crystal & symmetry & method & density [g/cm³] & energy above competing phases [meV/atom] & cohesive energy [eV/atom] & states at Fermi level [per eV per atom] \\
\hline
Ca3Ni8ScO16 & Pm & DFT (r2SCAN) & 5.50 & 16 & 5.13 & 0.26 \\